DFT results

NiSi (MnP-type), (101) twin boundary, Cl on Ni site, one solute per 1.01 nm² of boundary area by RPBE (remark: not checked against measurements; the solute relaxes over 1 Å off that site) → E_seg at the most stable segregation site, relative to a substitutional site in bulk NiSi (negative if bound) -2.42 eV